Calculated properties

Task: estimate the LAK on r²SCAN geometries result for an O atom (bonded to 2 In and 1 Ga; 3.87 Å from the defect) at an O vacancy (charge +2; the missing O was bonded to 3 In; nearest metals In at 2.1 Å, In at 2.2 Å, In at 2.2 Å, Zn at 3.0 Å and In at 3.2 Å) in amorphous InGaZnO₄ (a-InGaZnO₄) (remark: such values missed their lab check; a learned potential made the glass).
Answer: oxygen-17 quadrupolar coupling C_Q 5.28 MHz

Task: estimate the rev-vdW-DF2//r²SCAN+rVV10 result for AlMe2(OiPr) adsorbed on bare rutile TiO2(110) (coverage 0.87 per nm², intact) (remark: not checked against measurements; depends on the slab's thickness; counts from the monomer, though the vapour can be largely dimers; at best metastable, as a reacted form is lower in r2SCAN+rVV10).
Answer: electronic adsorption energy ΔE_ads, exothermic negative -2.41 eV

Q: What does scalar-relativistic Hartree-Fock give for the isolated neutral C–Sb diatomic system (lowest-energy state found, zero impact parameter, as a function of c.m. collision energy) (remark: not checked against measurements)?
A: The distance of closest approach at 1000 eV is 0.4306 Å and the distance of closest approach at 3000 eV is 0.2733 Å.

Q: What does HSE06 ΔSCF give for an O atom (bonded to 2 Si at 1.65 to 1.67 Å with an angle of 145°; 3.5 Å from the defect's centre; 1.2 Å into the amorphous SiO2 from the Si/SiO2 interface at the channel's lower face) at a Si dangling bond (backed by three Si) (charge +1; 0.8 Å into the Si from the Si/SiO2 interface at the channel's lower face) in a stack of HfO₂ on Si(001) with a nitrided SiO₂ interfacial layer (remark: atoms' shifts narrowly missed their lab check; one small model of the interface)?
A: The EB(O 1s, with defect) − EB(O 1s, same atom without defect) is 0.17 eV.

Task: estimate the rev-vdW-DF2 result for CFCO adsorbed on Rh(211).
Answer: shortest O-Rh distance (adsorbate O, surface Rh) 2.07 Å, shortest C-Rh distance (adsorbate C, surface Rh) 2.02 Å, r(O–C) within the adsorbate 1.28 Å, d(C–C) in the adsorbate 1.46 Å and r(C–F) within the adsorbate 1.36 Å

Q: What does r²SCAN-D4/SMD//B3LYP-D4 with 12 explicit outer waters give for the reaction [Ni(C₆H₅O₂)(H₂O)₄]⁺(aq) ⇌ [Ni(C₆H₄O₂)(H₂O)₄](aq) + H⁺(aq) (ligand, in any protonation state: catecholate) (remark: the same calculation in ωB97M-V/SMD missed its lab check; the method's mean absolute error on like measurements is 2.6 log units)?
A: The pKa value at 25 °C is 0.9.

Task: estimate the PBEsol result for a single W adatom on W(110) with Mn in a quarter of its top layer (remark: the added element's arrangement is assumed).
Answer: minimum adatom–W distance at the TS of the lowest-barrier hop 2.37 Å, hTS of the easiest hop (zero at the clean surface's outermost atom) 1.86 Å, Bader charge at the saddle point of the lowest-barrier hop -0.15 e and Hirshfeld spin moment (absolute value) of the diffusing adatom at the top of the lowest hopping barrier 0.04 μ_B

Task: estimate the PBE0-D3(BJ) on r²SCAN+rVV10 geometries result for the reaction Si-O + H2O → Si-OH + H-O of one molecule with one Si-O bond in amorphous La2Si2O7 (at one 1.64 Å bond picked as typical, with the attacked Si bonded to 4 O, and the leaving O to 1 Si and 2 La at angles of 95° and 118° to the bond) (remark: the same calculation in r2SCAN+rVV10 missed its lab check on reaction energies; a learned potential made the glass; other bonds change too; the search is unsure in glasses with a metal).
Answer: E(product) − E(empty glass) − E(free molecule) 0.25 eV

Q: What does r²SCAN+rVV10 give for TMA on the clean NiAl(110) surface (not dissociated, surface concentration 1.08E14 cm-2)?
A: The shortest adsorbate–surface Al–Ni distance is 2.61 Å, the shortest interfacial Al–Al bond (adsorbate–surface) is 2.70 Å, the shortest adsorbate–surface C–Al distance is 2.18 Å and the largest Δr(Al–C) upon adsorption is 0.235 Å.

Q: What does r²SCAN+rVV10//rev-vdW-DF2 give for the reaction CCHCC* → CHC* + C2* on Ru(10-15) (remark: not checked against measurements)?
A: The energy of reaction with all species adsorbed separately is -1.09 eV.

Q: What does r²SCAN+rVV10 on rev-vdW-DF2 geometries give for one Ta atom on free-standing monolayer 1H-TaS2 with one Ta vacancy (remark: this method missed its lab check; noisy, as this method makes the sheet falsely magnetic)?
A: The binding energy at the most stable site, relative to the free atom (positive = bound) is 14.23 eV and the most favorable site energy, adatom on the perfect sheet as reference is -7.28 eV.

Task: estimate the ωB97M-V//r²SCAN+rVV10 result for the reaction Hacac → acac* + H* (by O-H scission, opening one of the surface's Si-O bonds; Hacac = acetylacetone (enol)) on SiOCH model surface of methylated a-SiO₂ (2.8 Si-CH₃/nm², 1.4 OH/nm²) (1.45 nm² surface unit cell) (remark: r2SCAN+rVV10 missed its lab check on barriers; a lower path may exist; one patch of a glass that a learned potential made; the slab may have a lower form).
Answer: activation energy Ea referenced to the adsorbed state 1.67 eV and transition-state energy relative to the separated reactants 0.80 eV

Q: What does LC-ωPBE-D3(BJ)/SMD//B3LYP-D4 with no outer waters and a literature proton hydration energy give for the aqueous half-reaction [Ce(H2PO4)(H2O)8]³⁺ + e⁻ ⇌ [Ce(H2PO4)(H2O)7]²⁺ + H2O (ligand, in any protonation state: phosphate) (remark: the same calculation in ωB97M-V/SMD missed its lab check; the method's mean absolute error on like measurements is 0.44 V)?
A: The standard reduction potential vs. SHE is 2.92 V.

Task: estimate the r²SCAN on HSE06 geometries result for a C interstitial in sapphire (alumina) (charge +1, spin 1/2, about C1 symmetry, nucleus: Al with 6 O at 1.82 to 2.11 Å, 2.77 Å from the atom with the most spin) (remark: this charge is never the stable one).
Answer: ²⁷Al CQ 5.02 MHz and Voronoi spin population of the atom 0.007 electrons

Task: estimate the r²SCAN with semicore states result for a Zn atom (bonded to 3 O at 1.85 to 1.91 Å) in amorphous Ga-Zn oxide (Ga:Zn = 1:5) (defect-free, quenched sample 1) (remark: such values missed their lab check; a learned potential made the glass).
Answer: ⁶⁷Zn C_Q 56.9 MHz

Task: estimate the r²SCAN with semicore states result for an O atom (bonded to 3 In at 2.05 to 2.13 Å) in a-In–Ga–Zn–O with cation ratio In:Ga:Zn = 2:1:1 (undefected host, quenched structure no. 6) (remark: such values missed their lab check; a learned potential made the glass).
Answer: oxygen-17 quadrupolar coupling C_Q 4.53 MHz

Q: What does RPBE-D3//r²SCAN+rVV10 give for AlMe2Cl adsorbed on AlN(0001), with NH2 on three in four of the top Al atoms and NH3 on the rest (not dissociated, surface concentration 1.00E14 cm-2) (remark: not checked against measurements; the slab has an unscreened polarization field)?
A: The Ead with ½ E([AlMe2Cl]2) as the gas-phase reference is -0.74 eV.

Q: What does rev-vdW-DF2 give for MoF₆* dissociation to MoF₅* + F* on Si/Mo(110) with 10.7 Si atoms/nm² (1.12 nm² surface supercell) (remark: this method missed its lab check on clean surfaces' barriers; the surface itself rearranges; only an estimate, as no saddle converged; the clean surface's value is doubtful; further bonds break past the saddle)?
A: The TS energy shift, covered minus clean surface, gas-referenced is 0.16 eV.

Q: What does r²SCAN+rVV10 give for Si₂Cl₆ on the hydroxylated (0001) surface of hexagonal La₂O₃ carrying 10.0 OH groups per nm² (not dissociated, surface concentration 0.83E14 cm-2) (remark: one of several forms of this termination; the surface is metastable, as it has a lower form; at best metastable, as a reacted form is lower in r2SCAN+rVV10; a bond of the surface opens)?
A: The shortest adsorbate–surface Cl–La distance is 3.08 Å, the shortest adsorbate–surface Si–O distance is 1.60 Å, the O-H(surf)···Cl hydrogen bond length (shortest, H···Cl) is 2.22 Å, the largest Δr(Si–Cl) upon adsorption is 0.338 Å and the largest Δr(Si–Si) upon adsorption is 0.043 Å.

Task: estimate the LAK on r²SCAN geometries result for an O atom (bonded to 3 Ga; 3.39 Å from the defect) (the higher in coupling of 2 such) at an O vacancy (charge +2; the missing O was bonded to 2 Ga and 1 Zn; nearest metals Ga at 2.0 Å, Zn at 2.4 Å, Ga at 2.9 Å, Ga at 3.0 Å and Ga at 3.1 Å) in amorphous gallium zinc oxide with an atomic Ga:Zn ratio of 5:1 (remark: such values missed their lab check; a learned potential made the glass; includes a lasting rearrangement of the glass).
Answer: oxygen-17 quadrupolar coupling C_Q 5.66 MHz

Q: What does DD-PBE0 on HSE06 geometries give for a Nb substitutional in diamond cubic silicon (charge state 0, S = 1/2, approximately D2d symmetry)?
A: The spin population summed over all Nb atoms is 0.75 electrons and the spin population summed over all Si atoms is 0.25 electrons.

Task: estimate the transition-state theory on HSE06-D3(BJ)//r²SCAN+rVV10 result for the reaction O-H* + SiH4 → O-SiH3* + H2 on amorphous Si2N2O with 1.7 NH2, 3.4 OH and 3.4 NH per nm² (1.18 nm² cell, gas at 10 Pa) (remark: r2SCAN+rVV10 missed its lab check on sticking probabilities; its edge-sharing tetrahedra may be unusually reactive; one patch of a glass that a learned potential made; the slab has a lower form).
Answer: Arrhenius activation energy referenced to the adsorbed state at 250 °C 1.26 eV, decadic logarithm of the rate coefficient in s⁻¹ for reaction out of the adsorbed state at 250 °C -0.6, log kb (base 10, backward reaction, s⁻¹) at 250 °C -7.0 and log10 of the reaction probability per impingement at T = 250 °C -12.7

Q: What does ωB97M(2)//PBE0-D3(BJ) give for the gas-phase reaction [Sc(NH2)3]2 → 2 Sc(NH2)3 (remark: not checked against measurements)?
A: The enthalpy of dissociation at 298 K is 261.3 kJ mol⁻¹.

Q: What does ωB97M-V//ωB97X-D3(BJ) give for the gas-phase dissociative ionization e⁻ + GaMe(vinyl) → Ga(vinyl) + CH3⁺ + 2 e⁻ (remark: not checked against measurements)?
A: The thermochemical threshold Eth(0 K) is 11.09 eV.